First-principles data

| formula | symmetry | case | functional | remark | result |
|---|---|---|---|---|---|
| (110) intermetallic ZrAu2Ga surface | #225 | film 9.3 angstroms in thickness | PBEsol | - | surface energy γ 1.23 J/m2 |
| tantalum niobium oxide TaNbO4 | #80 | neutral vacancy on the O sublattice (V_O) (site 2 of 4), 24-atom supercell | PBEsol | doubtful: the average over energy may be far from the value at the Fermi level itself, and can even change the other way | near-Fermi-level density of states (DOS, window half-width ≈ 0.4 eV) 0.192 states/eV per atom |
| CsCdBr2Cl | #123 | - | LDA | - | m_e* 0.16 m0 |
| intermetallic Ti2NbAl3 | #65 | neutral Ti-on-Nb antisite (Ti_Nb), 36-atom supercell | HSE06 | - | near-Fermi-level density of states (DOS, window half-width ≈ 0.4 eV) 0.483 states/eV per atom |
| strontium palladium germanide Sr2PdGe2 | #12 | - | r2SCAN | - | closest atom–atom distance 2.425 Å |
| MnPdTe4 | C2/m | (010) surface, 6.0 Å film | PBEsol+DMFT | - | largest screened d-shell local moment in the paramagnetic phase 3.907 μ_B; largest instantaneous d-shell magnetic moment 4.004 μ_B |
| rubidium copper manganese telluride RbCuMnTe2 | #44 | neutral vacancy on the Mn sublattice (V_Mn), 30-atom supercell | vdW-DF-cx | - | calculated max. energy gap near E_F 0.670 eV; calculated gap between the highest occupied and lowest unoccupied levels 0.000 eV |
| lanthanum cobalt nickel phosphide LaCoNiP2 | #119 | (100) surface, film 3.8 angstroms in thickness | PBEsol | - | electron work function 4.57 eV |
| gallium aluminum antimonide GaAl6Sb7 | #160 | neutral vacancy on the Al sublattice (V_Al) (site 5 of 6), 42-atom supercell | PBEsol | - | highest spin magnetic moment among all atomic sites 0.120 μ_B |
| Ge2STe | #26 | nanosheet, layer count 4 | rVV10 | - | harmonic average of the effective mass of holes over crystal directions 0.424 m0 |
| LaTa2Ir2 | I4/mmm | Mn substituting for Ir, 1 in 10 | GAM | - | near-Fermi-level density of states (DOS, window half-width ≈ 0.4 eV) 0.697 states/eV per atom |
| zinc-blende InP | - | Re on the In site (Re_In), 1/16 substitution | r2SCAN | - | unit cell dimension a 5.872 Å; average distance from the impurity site to the 4 nearest atoms 2.310 Å; relative change in volume per atom -1.677 % |
| intermetallic MnFe3 | #194 | Ru on the Fe site (Ru_Fe), 1/18 substitution | PBEsol | doubtful | substitution energy 0.31 eV |
| zirconium titanium nitride Zr2TiN3 | #190 | - | HSE06 | - | calculated energy band gap 0.00 eV |
| (100) intermetallic SrAu4ZnIn surface | #119 | film 7.1 angstroms in thickness | r2SCAN | - | surface energy γ 0.78 J/m2 |
| K2NiF6 | Fm-3m | (111) surface, 14.0 Å film | r2SCAN+rVV10 | - | surface energy γ 0.24 J/m2 |
| FeRhCoGa | F-43m | - | SevenNet-0 (machine-learned potential) | - | frequency of the lowest Γ-point optical mode (negative values denote imaginary frequencies) 132.6 cm^-1 |
| (010) PbCdOCl2 surface | #14 | film 6.0 angstroms in thickness | SevenNet-0 (machine-learned potential) | - | surface energy γ 0.12 J/m2 |
| Ti2InN MAX phase | - | - | HSE06 | - | near-Fermi-level density of states (DOS, window half-width ≈ 0.4 eV) 0.354 states/eV per atom |
| SrCuBiSe3 | P21/m | (010) surface, 4.1 Å film | PBEsol | - | ionization potential (IP) 4.63 eV |
| SnSi5 | Cmc21 | neutral Si-on-Sn antisite, 36-atom cell | r2SCAN | - | near-Fermi-level density of states (DOS, window half-width ≈ 0.4 eV) 0.042 states/eV per atom |
| HfZr2TiN4 | P-6m2 | (11-20) surface, 6.2 Å film | EV93 | - | electron work function 3.31 eV |
| Zn4STe3 | #160 | neutral vacancy on the S sublattice (V_S), 32-site supercell, all Δμ = 0 relative to the elemental phases | PBEsol | - | formation enthalpy 3.11 eV |
| Zr2Fe8SiGe3 | #38 | - | PBEsol | - | crystallographic density D_x 8.133 g/cm^3; mean NN distance 2.376 Å; unit cell dimension a 3.734 Å; b 9.748 Å; lattice parameter c 9.819 Å; mean interatomic distance between silicon and its 6 nearest neighbouring atoms 2.312 Å |